Computed values

- CoTe (cobalt(II) telluride) (space group P4/nmm), 2D sheet, 3-layer stack: HSE06 density of states within about 0.2 eV of the Fermi level 0.730 states/eV per atom
- Nb₂WVS₈ (space group Pmm2): rVV10 lattice constant a 3.294 Å, lattice constant b 12.25 Å, lattice constant c 5.714 Å
- LaHS2 (space group P21/m), (010) surface, 13.2 Å film: BLYP electron affinity 2.61 eV
- ZrTiGeSi$_3$ (space group C222$_1$): HSE06 density of states within about 0.4 eV of the Fermi level 0.300 states/eV per atom
- barium strontium telluride (BaSrTe$_2$) (space group R-3m): PET-MAD-S 1.6 (machine-learned potential) volume 40.5 Å³ per atom
- Ba$_3$In$_2$O$_5$Se (space group P4/mmm), Bi$_{Se}$ defect, on 1 of 4 sublattice sites: HSE06 (remark: doubtful: it includes the strain energy of another functional's geometry) substitution energy 3.30 eV
- Ag$_2$HgGeTe$_4$(100) surface (space group I-42m), 15.8 Å thick layer: r²SCAN surface energy 0.35 J/m²
- Al$_3$B$_2$P$_5$ (space group R3m), neutral B$_{i}$ defect, 30-atom simulation cell: HSE06 (remark: doubtful) calculated widest gap near the Fermi level 0.878 eV, net spin moment of the cell 0.500 μB, largest spin moment on one atom 0.027 μB